DFT results

[r²SCAN] orthorhombic AlCu2Y6 (Immm): average QTAIM charge of Y = 1.08 e, average QTAIM charge of Cu = -2.00 e, average QTAIM charge of Al = -2.46 e
[r2SCAN+rVV10] orthorhombic PtTe2 (Cmcm): average QTAIM charge of Pt = -0.45 e, average QTAIM charge of Te = 0.22 e
[r²SCAN] Hf2TiNi2Pd2As4 (Pm): average QTAIM charge of Hf = 1.74 e, average QTAIM charge of Ti = 1.42 e, average QTAIM charge of Ni = -0.15 e, average QTAIM charge of Pd = -0.46 e, average QTAIM charge of As = -0.92 e
[r²SCAN] Ca3Zn3Si (C2/m): average QTAIM charge of Ca = 1.32 e, average QTAIM charge of Zn = -0.92 e, average QTAIM charge of Si = -1.22 e
[r²SCAN] monoclinic TiPdSr2O6 (P21/c): average QTAIM charge of Sr = 1.63 e, average QTAIM charge of Pd = 1.54 e, average QTAIM charge of Ti = 2.31 e, average QTAIM charge of O = -1.19 e
[r²SCAN] tetragonal Pt12FeMn3 (P4/mmm): average QTAIM charge of Mn = 1.12 e, average QTAIM charge of Fe = 1.06 e, average QTAIM charge of Pt = -0.37 e
[r2SCAN+rVV10] rhombohedral PbAg2SrCl6 (R-3): average QTAIM charge of Ag = 0.60 e, average QTAIM charge of Sr = 1.63 e, average QTAIM charge of Pb = 1.35 e, average QTAIM charge of Cl = -0.70 e
[r²SCAN] tetragonal Zn2YCeAs2O2 (P4mm): average QTAIM charge of Ce = 1.99 e, average QTAIM charge of Y = 2.15 e, average QTAIM charge of Zn = 0.51 e, average QTAIM charge of As = -1.21 e, average QTAIM charge of O = -1.38 e
[r2SCAN+rVV10] vacancy-ordered double perovskite ZrTl2Cl6 (Fm-3m): average QTAIM charge of Tl = 0.81 e, average QTAIM charge of Zr = 2.44 e, average QTAIM charge of Cl = -0.68 e
[r2SCAN+rVV10] triclinic C8H20NiO8 (P-1): average QTAIM charge of Ni = 1.36 e, average QTAIM charge of H = 0.26 e, average QTAIM charge of C = 0.43 e, average QTAIM charge of O = -1.25 e
[r²SCAN] orthorhombic ZnCoSc (Pnma): average QTAIM charge of Sc = 1.49 e, average QTAIM charge of Co = -1.10 e, average QTAIM charge of Zn = -0.40 e
[r2SCAN+rVV10] rhombohedral Sn3P4 (R-3m): average QTAIM charge of Sn = 0.79 e, average QTAIM charge of P = -0.59 e
[r²SCAN] orthorhombic Ga4IrFeY2 (Amm2): average QTAIM charge of Y = 1.67 e, average QTAIM charge of Fe = -0.39 e, average QTAIM charge of Ir = -1.64 e, average QTAIM charge of Ga = -0.33 e
[r²SCAN] orthorhombic Ni3La2Ge5 (Ibam): average QTAIM charge of La = 1.50 e, average QTAIM charge of Ni = -0.40 e, average QTAIM charge of Ge = -0.36 e
[r²SCAN] RaPtO3 (P63mc): average QTAIM charge of Ra = 1.68 e, average QTAIM charge of Pt = 1.44 e, average QTAIM charge of O = -1.04 e
[r²SCAN] ScVRu2 (P4/mmm): average QTAIM charge of Sc = 1.49 e, average QTAIM charge of V = 1.04 e, average QTAIM charge of Ru = -1.27 e
[r²SCAN] cubic Mg4ScSr (F-43m): average QTAIM charge of Sr = 1.16 e, average QTAIM charge of Sc = 0.83 e
[r2SCAN+rVV10] RbLi2Sb (Pmmn): average QTAIM charge of Rb = 0.71 e, average QTAIM charge of Li = 0.85 e, average QTAIM charge of Sb = -2.42 e
[r2SCAN+rVV10] trigonal Cd2HgCs3Br9 (P-3m1): average QTAIM charge of Cs = 0.87 e, average QTAIM charge of Hg = 0.80 e, average QTAIM charge of Cd = 1.10 e, average QTAIM charge of Br = -0.62 e
[r²SCAN] hexagonal In2CuSc6 (P-62m): average QTAIM charge of Sc = 1.25 e, average QTAIM charge of Cu = -2.90 e, average QTAIM charge of In = -2.31 e
[r2SCAN+rVV10] tetragonal AuCeSb2 (P4/nmm): average QTAIM charge of Ce = 1.48 e, average QTAIM charge of Au = -0.59 e, average QTAIM charge of Sb = -0.45 e
[r2SCAN+rVV10] triclinic C11H19Cl2NO3RuS2 (P-1): average QTAIM charge of N = -1.26 e, average QTAIM charge of H = 0.10 e, average QTAIM charge of Ru = 0.98 e, average QTAIM charge of C = 0.08 e, average QTAIM charge of O = -1.28 e, average QTAIM charge of S = 1.30 e
[r²SCAN] orthorhombic FeTaSi (Cmcm): average QTAIM charge of Ta = 1.12 e, average QTAIM charge of Fe = -0.31 e, average QTAIM charge of Si = -0.81 e
[r²SCAN] cubic GaAg7 (Fm-3m): average QTAIM charge of Ag = -0.04 e, average QTAIM charge of Ga = 0.26 e